DFT results

compound; system; method; remark; result
cleavage of adsorbed SiH3Cl to adsorbed SiH2Cl plus adsorbed H on Ru/Si-terminated CsCl-type RuSi(110) precovered to 3.1 PF3 per nm²; 0.97 nm² cell; r²SCAN+rVV10//rev-vdW-DF2; the same calculation in rev-vdW-DF2 missed its lab check on clean surfaces' barriers; "transition-state energy relative to the separately adsorbed products 0.47 eV; ETS − E(gas-phase reactant) -1.22 eV; transition-state energy relative to that on the clean surface, both referenced to the gas phase 0.25 eV"
SiHCl3* → SiHCl2* + Cl* on Si-terminated C54-TiSi2(111) with 5.9 I/nm² preadsorbed; 1.36 nm² cell; optB88-vdW//rev-vdW-DF2; "the same calculation in rev-vdW-DF2 missed its lab check on clean surfaces' barriers; the surface itself rearranges; an adsorbed state may be short-lived; the layer has a lower arrangement that the search missed; only an estimate, as no saddle converged"; transition-state energy relative to the separately adsorbed products 1.54 eV
Si3H8* → SiH3SiHSiH3* + H* on W-precovered, Si-terminated tetragonal WSi2(112) (18.5 W/nm²); 1.24 nm² cell; RPBE//rev-vdW-DF2; "an adsorbate has partly split; an adsorbed state may be short-lived; the layer is metastable; only an estimate, as no saddle converged; a reactant or product has no intact minimum; the top lies below the separated reactants or products"; transition-state energy relative to the separately adsorbed products -0.30 eV
HCOOH* dissociation to COOH* and H* on the Rh(111) surface at a Cp precoverage of 1.9 nm⁻²; 1.57 nm² cell; optB88-vdW//rev-vdW-DF2; the same calculation in rev-vdW-DF2 missed its lab check on clean surfaces' barriers; transition-state energy relative to the separately adsorbed products 1.09 eV
SiH2I2* → SiH2I* + I* on Cl-precovered, Si-terminated tetragonal MoSi2(112) (8.1 Cl/nm²); 1.24 nm² cell; rev-vdW-DF2; "this method missed its lab check on clean surfaces' barriers; the surface itself rearranges; the layer rearranges into a higher form than its reference, and a lower one may exist; the layer rearranges into a lower form than its reference; the layer has a lower arrangement that the search missed; may include a further rebuilding of the surface; the barrier may be too low, as DFT didn't follow the whole path"; transition-state energy relative to the separately adsorbed products 1.12 eV
the reaction SiH2Cl2* → SiH2Cl* + Cl* on Ni/Si-terminated NiSi(111) precovered with 1.9 (Cp) per nm²; 1.54 nm² cell; r²SCAN+rVV10//rev-vdW-DF2; "the same calculation in rev-vdW-DF2 missed its lab check on clean surfaces' barriers; getting through the layer probably has a higher barrier; only an estimate, as no saddle converged; the top lies below the separated reactants or products"; "transition-state energy relative to the separately adsorbed products 1.61 eV; ETS − E(gas-phase reactant) -0.51 eV"
SiH2Cl2* → SiH2Cl* + Cl* on Mo3Si(110), Si-terminated, 3.0 CO nm⁻² precoverage; 1.35 nm² cell; RPBE//rev-vdW-DF2; -; "transition-state energy relative to the separately adsorbed products 0.25 eV; ETS − E(gas-phase reactant) -0.27 eV; transition-state energy relative to that on the clean surface, both referenced to the gas phase 0.15 eV"
the reaction Si3H8* → SiH3SiH2SiH2* + H* on Co/Si-terminated CoSi(100) precovered with 1.9 (Cp) per nm²; 1.56 nm² cell; RPBE//rev-vdW-DF2; an adsorbate has partly split; transition-state energy relative to the separately adsorbed products 0.68 eV
SiHI2–H bond-breaking step SiH2I2* → SiHI2* + H* on Ni-terminated δ-Ni2Si(100) (b < a < c) with 5.7 I nm⁻² preadsorbed; 1.05 nm² cell; optB88-vdW//rev-vdW-DF2; the same calculation in rev-vdW-DF2 missed its lab check on clean surfaces' barriers; "transition-state energy relative to the separately adsorbed products 0.55 eV; ETS − E(gas-phase reactant) -0.79 eV; transition-state energy relative to that on the clean surface, both referenced to the gas phase 1.49 eV"